1. Ge3 Pt2 W1 (Pmc2₁): PET-OMAD-S (machine-learned potential) formation enthalpy -0.3 eV atom⁻¹
2. Br2 Cl1 Ti1 (Ama2): optPBE-vdW formation enthalpy -1.7 eV atom⁻¹
3. KTl2Br3 (Immm): mBEEF (remark: doubtful: it includes the strain energy of another functional's geometry) formation enthalpy -1.4 eV atom⁻¹
4. indium niobate (C2/c): HSE06 formation enthalpy -2.3 eV atom⁻¹